{"formula": "nickel(001) bonded to 4H-type silicon carbide (10−10)", "xc": "r²SCAN+rVV10 with HSE06 band edges", "barrier height Φ_Bn [eV]": 1.74, "experiment": "Ni on SiC (4H): Schottky barrier for electrons 1.5 eV (approximate, effective barrier height)"}
{"formula": "ScNi on O-terminated diamond(110)", "xc": "r²SCAN with HSE06 band edges", "remark": "this method failed its lab check", "barrier height Φ_Bn [eV]": 4.44, "barrier height Φ_Bp [eV]": 0.86}
{"formula": "vanadium disilicide on silicon(001), with Y segregated at the interface", "xc": "r²SCAN with HSE06 band edges", "remark": "this method failed its lab check", "barrier height Φ_Bn [eV]": 0.55, "barrier height Φ_Bp [eV]": 0.57}
{"formula": "Y3Si5 on silicon(111), with W segregated at the interface", "xc": "r²SCAN with HSE06 band edges", "remark": "this method failed its lab check", "barrier height Φ_Bn [eV]": 0.39, "barrier height Φ_Bp [eV]": 0.73}
{"formula": "Bi on 6H-SiC(000-1)", "xc": "r²SCAN with HSE06 band edges", "remark": "this method failed its lab check", "barrier height Φ_Bn [eV]": 2.02, "barrier height Φ_Bp [eV]": 0.89}
{"formula": "orthorhombic calcium metaborate (001) covered by hexagonal tungsten mononitride (10-10)", "xc": "r²SCAN+rVV10 with HSE06 band edges", "remark": "this method failed a lab check: a barrier's change between two metals on one substrate", "barrier height Φ_Bn [eV]": 3.73, "barrier height Φ_Bp [eV]": 3.49}
{"formula": "monolayer PdS2 on WSi2(110)", "xc": "r²SCAN+rVV10 with HSE06 band edges", "remark": "the sheet didn't stay whole; this method failed a lab check: a barrier's change between two contacts, against spectra", "barrier height Φ_Bn [eV]": 0.723, "barrier height Φ_Bp [eV]": 1.514}
{"formula": "osmium(0001) bonded to aluminum fluoride (10−10)", "xc": "r²SCAN+rVV10 with HSE06 band edges", "barrier height Φ_Bn [eV]": 2.94}
{"formula": "molybdenum disilicide on silicon(110), with As segregated at the interface", "xc": "r²SCAN with HSE06 band edges", "remark": "this method failed its lab check", "barrier height Φ_Bn [eV]": 0.32, "barrier height Φ_Bp [eV]": 0.80}
{"formula": "Ti3SiC2(0001)/4H-SiC(0001) contact with Ga replacing Si at the interface", "case": "impurity sheet density 3.05×10¹⁴ cm⁻²", "xc": "HSE06", "remark": "the cell has a built-in field; a lone dopant may differ; an idealized interface; the same calculation in r2SCAN failed its lab check on Si and Ge", "electron injection barrier at the contact [eV]": 1.55, "φ_B,p [eV]": 1.58}
{"formula": "Pnma TiSi(110) on F-43m TiCoSb(110)", "xc": "r²SCAN+rVV10 with HSE06 band edges", "remark": "this method failed a lab check: a barrier's change between two metals on one substrate", "barrier height Φ_Bn [eV]": 0.58, "barrier height Φ_Bp [eV]": 0.82}
{"formula": "monolayer germanium monosulfide in contact with antimony(0001)", "xc": "r²SCAN+rVV10 with HSE06 band edges", "remark": "this method failed a lab check: a barrier's change between two contacts, against spectra", "barrier height Φ_Bn [eV]": 1.144, "barrier height Φ_Bp [eV]": 1.255}
{"formula": "tungsten disilicide on silicon(001), with In segregated at the interface", "xc": "r²SCAN with HSE06 band edges", "remark": "this method failed its lab check", "barrier height Φ_Bn [eV]": 0.62, "barrier height Φ_Bp [eV]": 0.49}
{"formula": "R-3m Pt3Te4(0001) on P42/mmc PtS(101)", "xc": "r²SCAN+rVV10 with HSE06 band edges", "remark": "this method failed a lab check: a barrier's change between two metals on one substrate", "barrier height Φ_Bn [eV]": 0.83, "barrier height Φ_Bp [eV]": 0.74}
{"formula": "TiPt3 on germanium(001)", "xc": "r²SCAN with HSE06 band edges", "remark": "this method failed its lab check", "barrier height Φ_Bn [eV]": 0.43, "barrier height Φ_Bp [eV]": 0.22}
{"formula": "a-La0.8Si0.2O1.6 on top of 4H-SiC", "xc": "r²SCAN with hybrid band edges", "remark": "a learned potential made the glass; this method failed a lab check: barrier for electrons", "conduction-band offset (La0.8Si0.2O1.6 minus 4H-SiC) [eV]": 0.902}
{"formula": "cubic rubidium selenide (111) covered by orthorhombic Cu2SnTe3(121)", "xc": "r²SCAN+rVV10 with HSE06 band edges", "remark": "this method failed a lab check: a barrier's change between two metals on one substrate", "barrier height Φ_Bn [eV]": 1.67, "barrier height Φ_Bp [eV]": 0.96}
{"formula": "ScRe2 on aluminum nitride (000-1)", "xc": "r²SCAN with HSE06 band edges", "remark": "this method failed its lab check", "barrier height Φ_Bn [eV]": 1.18, "barrier height Φ_Bp [eV]": 4.42}
{"formula": "a-Ca0.9Hf0.1O1.1 on top of 4H-SiC", "xc": "r²SCAN with hybrid band edges", "remark": "a learned potential made the glass; this method failed a lab check: barrier for electrons", "conduction-band offset (Ca0.9Hf0.1O1.1 minus 4H-SiC) [eV]": -0.979}
{"formula": "VPt on Cd2SeTe(110)", "xc": "r²SCAN with HSE06 band edges", "remark": "this method failed its lab check", "barrier height Φ_Bn [eV]": -0.29, "barrier height Φ_Bp [eV]": 1.39}
{"formula": "Sc2Sb on c-BN(001)", "xc": "r²SCAN with HSE06 band edges", "remark": "this method failed its lab check", "barrier height Φ_Bn [eV]": 3.13, "barrier height Φ_Bp [eV]": 2.65}
{"formula": "Zr in place of Ni at the interface of NiGe(010) on Ge(001)", "case": "1.55×10¹⁴ per cm²", "xc": "r²SCAN", "remark": "another sort of site lies lower; the Fermi level reaches a band edge; a lone dopant may differ; an idealized interface; this method failed its lab check", "electron injection barrier at the contact [eV]": 0.36, "φ_B,p [eV]": 0.00}
{"formula": "rhombohedral KLaTe2(01-12) covered by trigonal discandium carbide (01-11)", "xc": "r²SCAN+rVV10 with HSE06 band edges", "remark": "this method failed a lab check: a barrier's change between two metals on one substrate", "barrier height Φ_Bn [eV]": 0.24, "barrier height Φ_Bp [eV]": 1.72}
{"formula": "Mo(110) on SnO2(100) (rutile structure)", "xc": "r²SCAN+rVV10 with HSE06 band edges", "remark": "the interface didn't stay intact", "barrier height Φ_Bn [eV]": -0.64}
{"formula": "cubic zirconium oxysulfide (100) covered by B2 HoMg(100)", "xc": "r²SCAN+rVV10 with HSE06 band edges", "remark": "this method failed a lab check: a barrier's change between two metals on one substrate; 4f levels left out", "barrier height Φ_Bn [eV]": 0.47, "barrier height Φ_Bp [eV]": 3.01}
{"formula": "trigonal hafnium diselenide (0001) covered by cubic iridium(100)", "xc": "r²SCAN+rVV10 with HSE06 band edges", "remark": "this method failed a lab check: a barrier's change between two metals on one substrate", "barrier height Φ_Bn [eV]": 0.28, "barrier height Φ_Bp [eV]": 0.72}
{"formula": "erbium antimonide on 4H-SiC(0001)", "xc": "r²SCAN with HSE06 band edges", "remark": "this method failed its lab check; 4f levels left out", "barrier height Φ_Bn [eV]": 1.82, "barrier height Φ_Bp [eV]": 1.31}
{"formula": "HfNi2Si2 on InAlAs2(001)", "xc": "r²SCAN with HSE06 band edges", "remark": "this method failed its lab check", "barrier height Φ_Bn [eV]": 0.63, "barrier height Φ_Bp [eV]": 0.73}
{"formula": "a-Lu0.7Zr0.3O1.65 on top of monolayer molybdenum diselenide", "xc": "r²SCAN with hybrid band edges", "remark": "a learned potential made the glass; this method failed its lab check", "conduction-band offset (Lu0.7Zr0.3O1.65 minus MoSe2) [eV]": 2.535, "valence-band offset (MoSe2 minus Lu0.7Zr0.3O1.65) [eV]": 1.491}
{"formula": "lead(001) bonded to lanthanum aluminate (10−10)", "xc": "r²SCAN+rVV10 with HSE06 band edges", "barrier height Φ_Bn [eV]": 1.53}
{"formula": "monolayer h-BN in contact with silver(110)", "xc": "r²SCAN+rVV10 with HSE06 band edges", "barrier height Φ_Bn [eV]": 2.261, "barrier height Φ_Bp [eV]": 3.36}
{"formula": "Sr on InAs(110)", "xc": "r²SCAN with HSE06 band edges", "remark": "this method failed a lab check: a barrier's change between two contacts on one III–V crystal; this method failed a lab check: a barrier's change between two nitrides or other such compounds on Si or Ge", "barrier height Φ_Bn [eV]": -0.67, "barrier height Φ_Bp [eV]": 0.92}